Simulation summary

1. ZrSi5N8 in F-43m, #216: PBEsol bulk modulus 269 GPa